Calculated properties

Task: estimate the SevenNet-0 (machine-learned potential) result for YNi3B2 in P6/mmm.
Answer: average volume per atom 11.1 Å^3/atom

Q: What does r²SCAN+rVV10 give for GeSc4Se7 in P-3m1 (+2.25% uniaxial strain along [11-20])?
A: The average volume per atom is 24.2 Å^3/atom.

Q: What does HSE give for Zr3Ir2RhIn3 in P-62m?
A: The average volume per atom is 18.6 Å^3/atom.

Task: estimate the r²SCAN-L result for PtCuPTe2 in Cmc2_1.
Answer: average volume per atom 21.9 Å^3/atom